DFT results

[r2SCAN ΔSCF on r2SCAN+rVV10 geometries] bare (10-10) β-Si3N4, surface N atom (bonded to 2 Si, and to Si of the adsorbate; level with the adsorbate-free surface's top heavy atom) beside reacted SiMe3Cl (split into C3H9Si (on N) and Cl (on Si)), areal coverage of 0.76 per square nanometer (remark: its lab check passed, but had no case like this; other products may be lower): N 1s BE (vs. E_vac of the adsorbate-free surface, one-point calibration to experiment) = 402.92 eV, N 1s chemical shift referenced to the substrate's own N 1s line = -0.59 eV, initial-state contribution to the substrate-referenced nitrogen 1s binding-energy shift = -0.61 eV, screening component of the substrate-referenced nitrogen 1s binding-energy shift = 0.02 eV
[r2SCAN ΔSCF on r2SCAN+rVV10 geometries] GaN(10-10) slab with each top Ga terminated by a single NH2 and each top N by a single H, surface N atom (bonded to 2 H and Ga, and to Mo of the adsorbate; 0.1 Å above the adsorbate-free surface's top heavy atom) beside intact adsorbed MoO2Cl2, areal coverage of 1.01 per square nanometer (remark: its lab check passed, but had no case like this): N 1s BE (vs. E_vac of the adsorbate-free surface, one-point calibration to experiment) = 402.29 eV, N 1s chemical shift referenced to the substrate's own N 1s line = 1.22 eV, initial-state contribution to the substrate-referenced nitrogen 1s binding-energy shift = -0.03 eV, screening component of the substrate-referenced nitrogen 1s binding-energy shift = 1.25 eV
[r2SCAN ΔSCF on r2SCAN+rVV10 geometries] bare cubic TaN(100), distorted, surface N atom (bonded to 5 Ta, and to Ti of the adsorbate; 0.6 Å below the adsorbate-free surface's top heavy atom) beside intact adsorbed TiCl4, coverage 0.65 per nm² (remark: its lab check passed, but had no case like this; the thin slab distorts; the surface is metastable, as it has a lower form; the slab is probably too thin, so it may be 0.4 eV off): binding energy of the N 1s photoemission line (zero at the Fermi level, calibrated using one measured line) = 398.08 eV, N 1s chemical shift referenced to the substrate's own N 1s line = -0.34 eV, initial-state contribution to the substrate-referenced nitrogen 1s binding-energy shift = -0.41 eV, screening component of the substrate-referenced nitrogen 1s binding-energy shift = 0.07 eV
[r2SCAN ΔSCF on r2SCAN+rVV10 geometries] aminated m-HfO2(001) surface with bridging NH2 and bridging OH coverages of 3.8 and 3.8 nm⁻², respectively, N atom (bonded to 2 H and N, and to Hf of the surface; donating an H bond to O) of intact adsorbed N2H4, areal coverage of 0.95 per square nanometer (remark: its lab check passed, but had no case like this; the surface is metastable, as it has a lower form): N 1s BE (vs. E_vac of the adsorbate-free surface, one-point calibration to experiment) = 405.37 eV